Computed values

| compound | system | theory | spin-squared expectation value ⟨S²⟩ at 1.2 Å | spin-squared expectation value ⟨S²⟩ at 1.3 Å | spin-squared expectation value ⟨S²⟩ at 1.4 Å | spin-squared expectation value ⟨S²⟩ at 1.5 Å | spin-squared expectation value ⟨S²⟩ at 1.6 Å | spin-squared expectation value ⟨S²⟩ at 1.8 Å |
|---|---|---|---|---|---|---|---|---|
| an isolated pair of neutral Al and Sb atoms | lowest electronic state found, spin-unrestricted | scalar-relativistic r2SCAN | 0.00 | 0.00 | 0.00 | 0.00 | 0.00 | 0.00 |